We ran HISS on an O vacancy near the SiO2/polar-Al0.25Ga0.75N interfaces (3.0 Å into the amorphous SiO2 from interface 1, the metal face, (0001), of Al0.25Ga0.75N against SiO2, total charge 0, reaction: Si-Si + H2O → Si-OH + H-Si) (remark: one path at one site in one model; the molecule starts bonded to another atom; may include a change elsewhere in the stack; more than one step, with one saddle converged; not checked against measurements) and found that its E_a (forward) is 3.71 eV.
When osmium replacing titanium (Os(Ti)) in rutile (titanium dioxide) (μ_tot(q = -1) = 1 μB, μ_tot(q = -2) = 0 μB) is calculated with DD-r2SCAN (remark: the spin is unsure; depends on the cell's size; the host also self-traps holes; such values missed their lab check), the photoluminescence linewidth at 0 K for recombination of a valence-band hole with the defect in charge state -2 is 0.39 eV.
We ran r2SCAN on HSE06 geometries on a silicon–titanium defect pair (Si(Al)–Ti(Al)) in aluminum nitride (charge +1, spin 1/2, about C1 symmetry, nucleus: Al with 4 N at 1.87 to 1.95 Å, 3.17 Å from the atom with the most spin) and found that its Voronoi atomic spin population ρ is 0.008 electrons.
When interstitial Au in As2Se3 (space group C2/m) is calculated with HSE, the d_min(Au–Se), q = +3 is 2.43 angstrom, the d_min(Au–Se), q = +1 is 2.42 angstrom and the d_min(Au–Se), q = -1 is 2.47 angstrom.
We ran HSE on gallium replacing zirconium (Ga(Zr)) in monoclinic zirconia (space group P2_1/c, no. 14) (charge +1, spin 1, about C1 symmetry, nucleus: Ga with 5 O at 1.89 to 2.13 Å, part of the defect, 2.13 Å from the atom with the most spin) (remark: a lower, rearranged state exists; the isotropic part lacks core polarization) and found that its isotropic hyperfine parameter a(⁶⁹Ga) is -47.8 MHz and its axial hyperfine coupling constant b of ⁶⁹Ga (with A∥ = a + 2b) is 0.55 MHz.
When manganese replacing zirconium (Mn(Zr)) in orthorhombic perovskite lead zirconate (space group Pbam, no. 55) is calculated with r2SCAN with HSE06 band edges (remark: not converged with the cell's size; less sure for a partly filled d or f shell; the carriers may be the host's own; a charge may not be stable; the host's gap is unsure; this method missed its lab check), the E(3+/0) - E_VBM is 0.37 eV and the E_CBM - E(3+/0) is 3.48 eV.
We ran r²SCAN on diffusion of the interstitial O along the coherent interface of C54 TiSi2(001) with O-terminated α-quartz SiO2(0001) (1 surface cells matched to 1, twisted by 0.1°, SiO2 under -2.9% and -3.4% strain, shortest axis taken as a and longest as c) (remark: this method missed its lab check; an idealized interface) and found that its energy barrier to migration along [110] is 1.76 eV, its E_a for in-plane migration perpendicular to [110] is 1.76 eV, its lowest-direction migration energy relative to bulk is 1.30 eV and its migration barrier in the easiest direction minus the bulk's, plus the segregation energy is -1.60 eV.
When the reaction NiCl* + H* → Ni* + HCl* on Al-terminated Ni2Al3(10-11) is calculated with RPBE//rev-vdW-DF2 (remark: the path's real top is probably higher; only an estimate, as no saddle converged; the top lies below the separated reactants or products), the activation energy relative to the separately adsorbed reactants is 2.20 eV.
When the reaction AlI3* → AlI2* + I* on Al-terminated γ-TiAl(110) precovered with 4.4 N(CH3)2 per nm² (lateral cell area: 1.37 nm²) is calculated with harmonic transition-state theory on rev-vdW-DF2 (remark: this method missed its lab check on clean surfaces' barriers; the saddle has no imaginary mode on a rigid slab; the layer rearranges into a higher form than its reference, and a lower one may exist; any barrier to entering the layer is left out; may be too fast, as any rise to the separated fragments isn't counted), the log10 of the unblocked reaction probability per gas-surface encounter at 300 °C (no blocking by the layer) is -8.3.
We ran HISS + transition-state theory with a kT/h prefactor on an O vacancy in the interface region of SiO2 on Si(001), model 3 (5.7 Å into the amorphous SiO2 from interface 1, total charge 0, reaction: Si-Si + H2O → Si-OH + H-Si) (remark: one path at one site in one model; not checked against measurements) and found that its base-10 logarithm of the zero-point-corrected forward rate in s⁻¹ at 125 °C is -0.6, its base-10 logarithm of the zero-point-corrected forward rate in s⁻¹ at 400 °C is 5.2, its common logarithm of the zero-point-corrected back-reaction rate in s⁻¹ at 125 °C is -30.0 and its common logarithm of the zero-point-corrected back-reaction rate in s⁻¹ at 400 °C is -12.2.
We ran r²SCAN on tungsten replacing aluminum (W(Al)) in rhombohedral lanthanum aluminate (space group R-3c, no. 167) and found that its Bader charge on W for defect charge state q = +3 is 3.13 e, its Bader charge on W for defect charge state q = +2 is 2.78 e, its Bader charge on W for defect charge state q = +1 is 2.41 e, its Bader charge on W for defect charge state q = 0 is 2.05 e and its Bader charge on W for defect charge state q = -1 is 1.72 e.
We ran optB88-vdW//rev-vdW-DF2 on the elementary step CH2CO* + * → CHCO* + H* on Cu(111) (remark: the same calculation in rev-vdW-DF2 missed its lab check) and found that its reaction barrier measured from the adsorbed reactant is 1.03 eV and its E_TS − E(gas-phase reactant) is 0.61 eV.
We ran ωB97X-D3(BJ) on the reactant complex of the gas-phase ligand exchange Sc(Me-amd)Cp2 + BH3 → ScHCp2 + BH2N(C(CH3)(NCH3))(CH3) (singlet; Me-amd: N,N'-dimethylacetamidinate) and found that its r(B–N) for the bond made in the reaction is 1.66 angstrom and its B-N MBO (bond formed on reaction) is 0.64.
When an O atom (bonded to 1 In and 2 Ga; 3.85 Å from the defect) at an O vacancy (charge +2; the missing O was bonded to 2 Ga and 1 Zn; nearest metals Ga at 1.9 Å, Zn at 2.1 Å, Ga at 2.6 Å, Ga at 3.4 Å and Ga at 3.4 Å) in amorphous In-Ga-Zn oxide (In:Ga:Zn = 1:4:1) is calculated with r²SCAN (remark: such values missed their lab check; a learned potential made the glass; includes a lasting rearrangement of the glass), the ¹⁷O QCC (C_Q) is 4.83 MHz and the asymmetry η_Q of the quadrupole coupling tensor is 0.47.
We ran HSE on scandium replacing lanthanum (Sc(La)) in A-lanthanum oxide (μ_tot(q = +1) = 1 μB, μ_tot(q = 0) = 0 μB) and found that its mass-weighted displacement ΔQ between charge states +1 and 0 is 3.44 amu^½ Å and its largest single-atom relaxation between charge states +1 and 0 is 0.16 angstrom.
We ran r2SCAN+rVV10//rev-vdW-DF2 on the Si2H6* → SiH3SiH2* + H* step on Si-terminated t-MoSi2(112) at a PF3 precoverage of 4.0 nm⁻² (lateral cell area: 1.24 nm²) (remark: the same calculation in rev-vdW-DF2 missed its lab check on clean surfaces' barriers; the surface itself rearranges; the layer rearranges into a lower form than its reference; an adsorbed state may be short-lived; the layer has a lower arrangement that the search missed; counts from the reactant's rearranged layer; the top may be too high, as its layer is in a higher form than the reactant's; the search may have missed a lower arrangement of the layer) and found that its reaction barrier measured from the adsorbed reactant is 0.45 eV.
When Ge on Hf's site in HfSiO4 (space group I41/amd) (charge +1, spin 1/2, about C1 symmetry, nucleus: O with 1 Si at 1.57 Å and 1 Hf at 2.08 Å, 2.56 Å from the atom with the most spin) is calculated with r2SCAN on HSE06 geometries, the Voronoi atomic spin population ρ is 0.105 electrons.
We ran rev-vdW-DF2 on r2SCAN+rVV10 geometries on the reaction B-O + H2 → B-H + H-O of one molecule with one B-O bond in borosilicate glass (BSG) with 4 B atoms per 15 Si atoms (Si30B8O72 cell) (at a representative 1.37 Å B–O bond, attacked B coordinated by 3 O, leaving O by 1 B and 1 Si, B–O–Si angle 118°) (remark: barely checked against measurements; the glass is a bond-switching model; probably about 0.2 eV too low, to judge by coupled cluster on molecules; the attacked bond doesn't fully break) and found that its transition state energy E_TS (referenced to the free gas and pristine glass) is 2.05 eV and its activation energy E_a from the lowest-energy pre-reaction state at the bond is 1.49 eV.
We ran r2SCAN+rVV10//rev-vdW-DF2 on cyclo-CH2CH2CH2CH2CHCH/Ti5Si3(0001) (Si/Ti termination) (remark: the same calculation in rev-vdW-DF2 missed its lab check; run without spin, with rev-vdW-DF2's change with spin added; the program warned about an electronic state) and found that its E_ads (negative if bound) is -1.98 eV and its formation energy w.r.t. CH4(g) + H2(g) is 3.93 eV.
We ran HSE on Al on Sc's site next to a vacancy of O in cubic Sc2O3 (space group Ia-3) (in its lowest form at each charge) (remark: not checked against measurements) and found that its ΔE_f (q = +2, E_F = E_VBM) at a hydrostatic volume change ΔV/V_0 = -1.5% is -90 meV, its ΔE_f (q = +2, E_F = E_VBM) at a hydrostatic volume change ΔV/V_0 = +1.5% is 79 meV, its formation energy shift for q = +2 at E_F = E_V under -2% in-plane biaxial strain on (001), energetically preferred orientation is -48 meV, its formation energy shift for q = +2 at E_F = E_V under +2% in-plane biaxial strain on (001), energetically preferred orientation is 249 meV, its change in defect formation energy at -1% strain under uniaxial stress along [110] for charge state +2, most favorable orientation, Fermi level at the VBM is -52 meV and its change in defect formation energy at +1% strain under uniaxial stress along [110] for charge state +2, most favorable orientation, Fermi level at the VBM is 6 meV.
We ran r²SCAN on mode I cleavage on (211) in cubic lithium fluoride (space group Fm-3m, no. 225) (lithium and fluorine in the top layer of each fracture surface, split between planes spaced 0.81 Å apart) and found that its surface broken bond density D_b is 41.0 per nm² and its elastic stiffness C′_33 (x′_3 along the plane normal) is 169 GPa.
When Rh on C's site in 3C-SiC (space group F-43m) (charge +1) is calculated with r2SCAN + T-matrix (remark: not checked against measurements; the defect's scattering is probably a little low; a charged defect's resonance can depend on the cell's size), the lowest resonance frequency of phonon scattering from scattering phase shifts, sharp and broad resonances alike is 3.1 THz.
We ran GGA-PBEsol on diffusion of gallium-site zinc via gallium vacancies in gallium arsenide (path: the lowest for long-range travel, charge -4) (remark: the pair may not be bound; a rival form or path lies close; the same calculation in r2SCAN missed its lab check) and found that its ΔV_m (> 0 if the migration barrier rises under compression) is 0.6 Å3, its dE_m/dε for in-plane biaxial strain, (001) plane (ε > 0 in tension, min. over orientations) is -48 meV/%, its dE_m/dε for in-plane biaxial strain, (001) plane (ε > 0 in tension, max. over orientations) is 73 meV/%, its min. dE_m/dε over orientations (uniaxial stress ∥ [110], tensile ε > 0) is -26 meV/% and its max. dE_m/dε over orientations (uniaxial stress ∥ [110], tensile ε > 0) is 58 meV/%.
When an O atom (bonded to 3 In and 1 Zn; 2.74 Å from the defect) at an O vacancy holding one H (charge +1; as H on metal; the missing O was bonded to 1 In, 1 Ga and 2 Zn; nearest metals Zn at 1.9 Å, Zn at 2.0 Å, Ga at 2.1 Å, In at 2.4 Å and In at 3.3 Å) in amorphous In-Ga-Zn oxide (In:Ga:Zn = 2:3:1) is calculated with r²SCAN (remark: such values missed their lab check; a learned potential made the glass), the ¹⁷O QCC (C_Q) is 1.48 MHz and the asymmetry η_Q of the quadrupole coupling tensor is 0.75.
When initially bare MgO(100), after replacing 2.8 O per nm² by S (1.41 nm² cell) is calculated with r2SCAN+rVV10, the no. of broken back bonds (whole cell) is 0.
We ran rev-vdW-DF2 on CH3C(CH2)NCCH3 on the mixed cobalt/silicon-terminated CoSi2 (110) surface (remark: the surface itself rearranges) and found that its net atoms-in-molecules (AIM) charge of the adsorbate is -1.74 e, its change in work function due to adsorption of one adsorbate per 1.21 nm² is -0.77 eV and its highest-frequency harmonic mode of the adsorbate is 3036 cm^-1.
When a Zn atom (bonded to 4 O; 3.77 Å from the defect) at an O vacancy holding two H (charge +2; as one H on metal and a hydroxyl; the missing O was bonded to 1 Ga and 2 Zn; nearest metals Ga at 1.7 Å, Zn at 2.1 Å, Zn at 2.1 Å, Zn at 2.9 Å and Zn at 3.8 Å) in Ga-Zn-O in the amorphous phase (Ga:Zn at. ratio 1:1) is calculated with r²SCAN (remark: such values missed their lab check; a learned potential made the glass), the QCC C_Q for Zn-67 is -12.7 MHz and the asymmetry η_Q of the quadrupole coupling tensor is 0.12.
We ran rev-vdW-DF2 on *(CH3)3CNH2 → *(CH3)3CNH + *H on Mo(110) predosed with fluorine to 10.7 atoms nm⁻² (lateral cell area: 1.12 nm²) (remark: this method missed its lab check on clean surfaces' barriers; the layer has a lower arrangement that the search missed; the layer rearranges into a higher form than its reference, and a lower one may exist; any barrier to entering the layer is left out) and found that its E_TS − E(gas-phase reactant) is -0.49 eV.
We ran r²SCAN on an interface-adjacent O interstitial in the Al2SiO5/GaN(0001) heterostructure (5.4 Å into the GaN from interface 2, the N face, (000-1), of GaN against Al2SiO5, bonded to 4 Ga at charge +2, bonded to 3 Ga at charge -2) (remark: one site in one model; includes a wider rearrangement of the stack; the defect moves or rebonds away from this site; the same calculation in HSE06 missed its lab check) and found that its defect effective U parameter centered on charge state +1 is 0.11 eV and its defect effective U parameter centered on charge state 0 is 1.67 eV.
When a carbon–lithium defect pair (C(O)–Li(i)) in low quartz (silica) (charge 0, spin 1/2, about C1 symmetry, nucleus: C with 3 Si at 1.83 to 1.86 Å, part of the defect and with the most spin) is calculated with PBEsol on HSE06 geometries, the isotropic ¹³C hyperfine coupling constant is 51.1 MHz, the ¹³C anisotropic hyperfine parameter b (A∥ = a + 2b) is 65.2 MHz and the Voronoi atomic spin population ρ is 0.773 electrons.
When In on Hf's site next to Lu on Hf's site in monoclinic HfO2 (space group P21/c) (charge -1, spin 1/2, about C1 symmetry, nucleus: O with 3 Hf at 2.05 to 2.15 Å, 2.65 Å from the atom with the most spin) is calculated with HSE (remark: this charge is never the stable one), the isotropic hyperfine interaction with the oxygen-17 nucleus is -15.0 MHz, the axial component of the ¹⁷O hyperfine tensor, (A∥ − A_iso)/2 is -13.3 MHz, the ¹⁷O quadrupole coupling constant is -1.47 MHz, the asymmetry of the EFG tensor is 0.67, the Voronoi atomic spin population ρ is 0.077 electrons and the s contribution to the site's PAW-sphere spin magnetisation is 0.002 electrons.
We ran HSE on iridium replacing titanium (Ir(Ti)) in rhombohedral ordered PbZr0.5Ti0.5O3 (space group R3m, no. 160) (each chemical potential set to the energy per atom of the pure element) (remark: an unsure finite-size correction; a hybrid suits this metal reservoir poorly; not checked against measurements) and found that its defect formation energy of the +5 charge state for E_F at the valence band edge is 5.71 eV.